Simulation summary

amorphous InGaZnO4 of low density (5.53 g/cm³), In atom (bonded to 5 O; 3.39 Å from the defect) at interstitial H (charge -1; as H on metal; nearest metals Zn at 1.7 Å, In at 1.9 Å, Zn at 2.9 Å, In at 2.9 Å and In at 3.4 Å) by LAK on r²SCAN geometries (remark: such values missed their lab check, which had only other elements; a learned potential made the glass; usually not the lowest form at this charge) => ¹¹⁵In quadrupole coupling C_Q (eQV_zz/h) 190 MHz
Σ13 (320)[001] symmetric tilt grain boundary in rock-salt HfN by r2SCAN => radius of the largest empty sphere, measured to the nearest atom center 2.20 angstrom